DFT results

AgCuSnTe₄Zn (I4̄)
functional: MACE-MPA-0 (machine-learned potential)
energy of formation: -0.2 eV/atom

intermetallic ScPtZn (Cmcm)
functional: PBEsol
energy of formation: -0.9 eV/atom

lead cadmium telluride Pb₇CdTe₈ (Pmmm)
functional: PET-OMAD-S (machine-learned potential)
energy of formation: -0.4 eV/atom

R-diniobium pentoxide
functional: r2SCAN
energy of formation: -2.9 eV/atom
lab value: Nb2O5 (phase not stated): formation enthalpy = -1940 kJ/mol (298 K)

B19 MoRh
functional: PBEsol
energy of formation: -0.2 eV/atom

zirconium tantalum gold nitride Zr₂TaAuN (P4/mmm)
functional: HSE06
remark: doubtful: it includes the strain energy of another functional's geometry
energy of formation: -0.9 eV/atom

CaFeMnGe2 (I-4m2)
functional: LAK
remark: doubtful: it includes the strain energy of another functional's geometry
energy of formation: -0.2 eV/atom

Au2GeSb (R-3m)
functional: PET-OMAD-S (machine-learned potential)
remark: doubtful: it relaxed to a cell whose proportions differ from the given one's by over 8%
energy of formation: 0.0 eV/atom

Mn2FeCo3Si6 (C2/m)
functional: RPA@PBEsol
remark: doubtful: it includes the strain energy of another functional's geometry
energy of formation: -0.3 eV/atom

manganese zinc oxide MnZn₃O₄ (P4̄3m)
functional: PBEsol
energy of formation: -1.4 eV/atom

Ca2PdPtH8 (C2/m)
functional: PET-MAD-S 1.6 (machine-learned potential)
energy of formation: -0.4 eV/atom

intermetallic Ta₂AuMg (P4/mmm)
functional: r2SCAN
energy of formation: 0.2 eV/atom